r2SCAN+U predicts that the rubidium lithium uranium chloride Rb₃Li₂UCl₉ (P-3m1, trigonal) has a local magnetic moment on U of 1.88 Bohr magnetons.

r2SCAN predicts that LaAuZnIn (F-43m) has a real part of the dielectric constant at a wavelength of 633 nm of -13 and an imaginary part of the relative permittivity at 633 nm of 13.